Calculated properties

Formula  System  Theory  γ_avg [J/m²]  Mean direction-averaged surface stress (tensile positive) [N/m]
hexagonal Laves phase Be2Re  (10-11) facet, a half layer of Re termination above 2 Be and, on the other side, a half layer of Re termination above ReBe  r2SCAN  3.41  1.9